{"formula": "Mg3ZrCu8", "sg": "P3m1", "case": "Fe-for-Cu substitution (Fe(Cu)) (site 1 of 4), 1/24 substitution", "xc": "LDA", "remark": "doubtful: it includes the strain energy of another functional's geometry", "substitution energy [eV]": 1.08}
{"formula": "Co2Mn3O8", "sg": "C2/m", "case": "neutral antisite Mn on the Co sublattice (Mn(Co)), 26 atoms per supercell", "xc": "r²SCAN+rVV10", "net spin moment of the cell [μB]": 4, "largest spin moment on one atom [μB]": 4.059}